First-principles data

Within DFT-r2SCAN, the interface between α-FeSi$_{2}$ and Si (100), with P segregated at the interface is found to have a γ$_{int}$ of 1.10 J m-2. the interface between Lu and InAlP$_{2}$ (001) was studied in DFT-r2SCAN, where its γ$_{int}$ equals -2.38 J m-2. Sb on ZnSe(110) was studied in DFT-r2SCAN, where its γ$_{int}$ equals 0.63 J m-2. Within DFT-r2SCAN, TaC on AlGaN2(0001) is found to have a γ$_{int}$ of -0.28 J m-2. PdCu3 on SiGe(001) was studied in DFT-r2SCAN, where its γ$_{int}$ equals 0.08 J m-2. the interface between PtCoO$_{2}$ and InGaAs$_{2}$ (001) was studied in DFT-r2SCAN, where its γ$_{int}$ equals -1.68 J m-2. the interface between ZrVSi and GaP (100) was studied in DFT-r2SCAN, where its γ$_{int}$ equals -0.17 J m-2. Within DFT-r2SCAN, La on In2AsP(110) is found to have a γ$_{int}$ of -3.69 J m-2. the interface between Nb$_{2}$AlC and InGaP$_{2}$ (001) was studied in DFT-r2SCAN, where its γ$_{int}$ equals 0.01 J m-2. WP2 on 4H-SiC(0001) was studied in DFT-r2SCAN, where its γ$_{int}$ equals 1.53 J m-2. Within DFT-r2SCAN, CuAl on Si(001) is found to have a γ$_{int}$ of 1.18 J m-2. Within DFT-r2SCAN, the interface between TaNi$_{2}$Ga and AlP (001) is found to have a γ$_{int}$ of 1.10 J m-2. V2C on 6H-SiC(0001) was studied in DFT-r2SCAN, where its γ$_{int}$ equals 2.66 J m-2. the interface between MoB and c-BN (001) was studied in DFT-r2SCAN, where its γ$_{int}$ equals 5.42 J m-2. Within DFT-r2SCAN, the interface between Ru$_{2}$Si and InAs (100) is found to have a γ$_{int}$ of 1.23 J m-2. Within DFT-r2SCAN, the interface between TaV$_{2}$ and 3C-SiC (100) is found to have a γ$_{int}$ of 1.67 J m-2. Within DFT-r2SCAN, the interface between NiZn and Si (100) is found to have a γ$_{int}$ of 0.13 J m-2. Within DFT-r2SCAN, the interface between VNi$_{2}$Ga and α-Ga$_{2}$O$_{3}$ (0001) is found to have a γ$_{int}$ of 1.23 J m-2. the interface between ScNi$_{2}$ and SiGe (110) was studied in DFT-r2SCAN, where its γ$_{int}$ equals -0.14 J m-2. Within DFT-r2SCAN, the interface between Ti$_{5}$Si$_{3}$ and GaP (100) is found to have a γ$_{int}$ of 0.26 J m-2. Within DFT-r2SCAN, the interface between TiAl and SiGe (110) is found to have a γ$_{int}$ of 0.43 J m-2. Within DFT-r2SCAN, the interface between Y$_{3}$Si$_{5}$ and Si (111), with La segregated at the interface is found to have a γ$_{int}$ of -0.50 J m-2. Within DFT-r2SCAN, ScAg on GaN(000-1) is found to have a γ$_{int}$ of -0.31 J m-2. Within DFT-r2SCAN, Ta on BAs(110) is found to have a γ$_{int}$ of 0.68 J m-2.